a collision-limit estimate on r2SCAN-D4//PBE0-D3(BJ) gives the gas-phase reaction BMe(NH2)2 → BMe(NH2) + NH2 (remark: not checked against measurements) a log10 k∞ (s⁻¹), upper bound, 200 °C of -36.4, a log10 k∞ (s⁻¹), upper bound, 300 °C of -26.8 and a log10 k∞ (s⁻¹), upper bound, 400 °C of -20.0.

a collision-limit estimate on ωB97M(2)//PBE0-D3(BJ) predicts that the gas-phase reaction Nb(NtBu)(OtBu)3 → Nb(NtBu)(OtBu)2 + OtBu (remark: not checked against measurements) has a log10 k∞ (s⁻¹), upper bound, 200 °C of -29.3, a log10 k∞ (s⁻¹), upper bound, 300 °C of -20.4 and a log10 k∞ (s⁻¹), upper bound, 400 °C of -14.1.

a collision-limit estimate on PBE0-D3(BJ) gives the gas-phase reaction SnH3(NH2) → SnH3 + NH2 (remark: not checked against measurements) a log10 k∞ (s⁻¹), upper bound, 200 °C of -15.4, a log10 k∞ (s⁻¹), upper bound, 300 °C of -9.7 and a log10 k∞ (s⁻¹), upper bound, 400 °C of -5.7.

a collision-limit estimate on r2SCAN-D4//PBE0-D3(BJ) gives the gas-phase reaction ZrCl3(OEt) → ZrCl2(OEt) + Cl (remark: not checked against measurements) a log10 k∞ (s⁻¹), upper bound, 200 °C of -36.4, a log10 k∞ (s⁻¹), upper bound, 300 °C of -26.9 and a log10 k∞ (s⁻¹), upper bound, 400 °C of -20.3.

a collision-limit estimate on PBE0-D3(BJ) predicts that the gas-phase reaction WI2 → WI + I (remark: not checked against measurements) has a log10 k∞ (s⁻¹), upper bound, 200 °C of -17.9, a log10 k∞ (s⁻¹), upper bound, 300 °C of -12.0 and a log10 k∞ (s⁻¹), upper bound, 400 °C of -7.9.

a collision-limit estimate on ωB97M-V//PBE0-D3(BJ) gives the gas-phase reaction BH2(OiPr) → BH(OiPr) + H (remark: not checked against measurements) a log10 k∞ (s⁻¹), upper bound, 200 °C of -31.6, a log10 k∞ (s⁻¹), upper bound, 300 °C of -23.1 and a log10 k∞ (s⁻¹), upper bound, 400 °C of -17.1.

a collision-limit estimate on r2SCAN-D4//PBE0-D3(BJ) predicts that the gas-phase reaction [LuEt3]2 → 2 LuEt3 (remark: not checked against measurements) has a log10 k∞ (s⁻¹), upper bound, 200 °C of -4.1, a log10 k∞ (s⁻¹), upper bound, 300 °C of 0.0 and a log10 k∞ (s⁻¹), upper bound, 400 °C of 2.9.

a collision-limit estimate on ωB97M-V//PBE0-D3(BJ) gives the gas-phase reaction W(CO)5(NCMe) → W(CO)4(NCMe) + CO (NCMe: acetonitrile) (remark: not checked against measurements) a log10 k∞ (s⁻¹), upper bound, 200 °C of 0.7, a log10 k∞ (s⁻¹), upper bound, 300 °C of 3.9 and a log10 k∞ (s⁻¹), upper bound, 400 °C of 6.2.